First-principles data

We ran WC on the Al6 Cu1 La2 Si4 (10-11) surface [R-3m] (d_slab = 10.8 Å) (remark: doubtful: it includes the strain energy of another functional's geometry) and found that its surface formation energy is 1.3 J/m^2.
We ran HSE03 on the Br1 Ca1 I2 K1 (010) surface [P2_1/m] (d_slab = 6.9 Å) and found that its theoretical minimum direct band gap is 4.246 eV.
We ran WC on Ag1 Au1 Mg2 O4 [Cmmm] (remark: doubtful: it includes the strain energy of another functional's geometry) and found that its E_f is -1.4 eV atom⁻¹.
We ran DFT-PBEsol on Al1 Cs2 F4 H1 [P4/mmm] and found that its cell volume per atom is 20 A^3/atom.
We ran DFT-PBEsol on the Cr2 Rh3 Zn1 (101) surface [P4/mmm] (d_slab = 11.3 Å) (remark: doubtful) and found that its mean nearest-neighbour distance is 2.477 angstrom, its slab thickness d between the centres of the outermost atoms is 9.838 angstrom and its minimum nearest-neighbour distance is 2.313 angstrom.
We ran DFT (r2SCAN) on Co1 Rh3 Ru3 [R3m] and found that its E_f is 0.1 eV atom⁻¹.
When v_Ti⁰ (10-fold site) in Ni1 Pt1 Si2 Ti2 [R3m] (supercell size: 24 atoms) is calculated with DFT (r2SCAN), the average outward relaxation of the first-neighbor shell around the defect is -0.135 angstrom and the displacement d_max of the most displaced host atom is 1.238 angstrom.
We ran BEEF-vdW on ordered LiIn2BiSe0.5S1.5 [C2] (remark: doubtful: it includes the strain energy of another functional's geometry) and found that its E_f is -0.5 eV atom⁻¹.
When the Al1 La2 Pt1 (11-20) surface [R3m] (d_slab = 9.1 Å) is calculated with DFT (r2SCAN), the theoretical band-gap energy is 0.0 eV.
When Al1 In2 Sc5 [Fmmm] is calculated with DFT (r2SCAN), the a is 6.265 angstrom, the unit-cell parameter b is 6.266 angstrom and the c lattice constant is 18.05 angstrom.
We ran DFT-PBEsol on the Ag2 Ca1 Ga1 S4 (100) surface [I-42m] (d_slab = 13.6 Å) and found that its E_vac − EF is 6.2 eV.
We ran DFT (r2SCAN) on the Fe4 Ni1 Pt5 (101) surface [P4/mmm] (d_slab = 10.6 Å) and found that its E_vac − EF is 4.5 eV.
When Be_As (6-fold site) in alpha-arsenic telluride [C2/m] (Be doping level: 12.5%) is calculated with hybrid DFT (HSE06), the theoretical largest gap near EF is 0.681 eV and the theoretical electronic gap between occupied and empty levels is 0.000 eV. Experimentally, undoped As2Te3 (C2/m) has a band gap of 1.0 eV (298 K).
When the Br3 K1 Sr1 (110) surface [Cmcm] (d_slab = 12.6 Å) is calculated with WC, the valence band maximum below the vacuum level is 6.4 eV.
When the (100) surface of NbRuAu [Cmcm] (6.1 Å film) is calculated with DFT-PBEsol, the surface formation energy is 2.3 J/m^2.
We ran hybrid DFT (HSE06) on a (111)-oriented surface of Se (selenium) [Pm-3m] (d_slab = 16.1 Å) (remark: doubtful) and found that its electronic density of states near the Fermi level (within about 0.2 eV) is 0.457 states/eV per atom.